Compound; Case; Functional; Remark; Result
substitutional Ga at a top-layer Al site of the Al-terminated RuAl(100) surface; -; RPBE on rescaled rev-vdW-DF2 geometries; the same calculation in rev-vdW-DF2 missed its lab check on pure metals; "formation energy of substitutional Ga at the Al site relative to GaH3(g) − 3/2 H2(g) and Al(s) -0.81 eV; E_segr from a like site at 5.8 Å depth to this site (negative if exothermic) -0.42 eV"
C_Ni substitutional defect 3.8 Å beneath the Ni-terminated (100) surface of δ-Ni2Si; axes b < a < c, C relaxes off the site; r2SCAN+rVV10 on rescaled rev-vdW-DF2 geometries; "the same calculation in rev-vdW-DF2 missed its lab check on pure metals; the clean slab may be magnetic"; formation energy of substitutional C from gaseous CH4, yielding 2 H2(g) and ferromagnetic bulk Ni 4.19 eV
Cu in place of one Si atom 4.2 Å below the Si-terminated TaSi2(10-12) surface; -; RPBE on rescaled rev-vdW-DF2 geometries; the same calculation in rev-vdW-DF2 missed its lab check on pure metals; substitutional energy of Cu at the Si site (μ_Cu and μ_Si from the pure solids) 1.26 eV
S in place of one Pd atom in the top plane of the Pd(111) surface; -; RPBE on rescaled rev-vdW-DF2 geometries; the same calculation in rev-vdW-DF2 missed its lab check on pure metals; "S_Pd defect formation energy with chemical potentials from gas-phase H2S minus H2 for S and the elemental solid for Pd -0.47 eV; E_segr from a like site at 4.5 Å depth to this site (negative if exothermic) -0.93 eV"
C in place of one Rh atom 4.5 Å below the stepped Rh(211) surface; C relaxes off the site; rev-vdW-DF2; this method missed its lab check on pure metals; substitutional incorporation energy (C supplied by gaseous CH4 minus 2 H2, displaced Rh going to crystalline Rh) 3.51 eV
substitutional Sn on one Al site 2.3 Å below the Al-terminated θ-CuAl2(001) surface; -; RPBE on rescaled rev-vdW-DF2 geometries; the same calculation in rev-vdW-DF2 missed its lab check on pure metals; "substitution energy referenced to solid α-Sn and solid Al 0.84 eV; E_segr from a like site at 4.7 Å depth to this site (negative if exothermic) 0.06 eV"
Mo in place of one Si atom 0.3 Å below the Si-terminated C49-TiSi2(021) surface; axes a < c < b; rev-vdW-DF2; "this method missed its lab check on pure metals; the real surface would probably be partly covered by its own adatoms"; "substitutional energy of Mo at the Si site (μ_Mo and μ_Si from the pure solids) 1.95 eV; E_segr from a like site at 5.1 Å depth to this site (negative if exothermic) -0.23 eV"
Ni_Al in γ-TiAl(110) (Al termination, depth 2.7 Å); indices of the four-atom cell; rev-vdW-DF2; this method missed its lab check on pure metals; "substitution energy relative to bulk Al and ferromagnetic bulk Ni 0.28 eV; E_segr from a like site at 5.5 Å depth to this site (negative if exothermic) -0.07 eV"